Computed values

When Cs3TmY2S6 (C2/m) is calculated with r2SCAN+rVV10, the hole mass along the b-axis is 0.73 m_0, the hole effective mass along a is 0.73 m_0 and the mh* (⊥ ab plane) is 4.8 m_0.